## N_Si + H near the Si3N4/Si(001) interface, distance from interface 1 into the Si: 4.3 Å
HSE06 results
remark: one site in one model; the passivant doesn't stay bonded at the defect; not checked against measurements
binding energy E_b vs. H_i located 8.5 Å into the Si (E_F at mid-gap of Si, positive = bound): 1.46 eV
hydrogen binding energy relative to its interstitial position 8.5 Å into the silicon (Fermi energy at the conduction-band minimum of Si, positive if favourable): 1.82 eV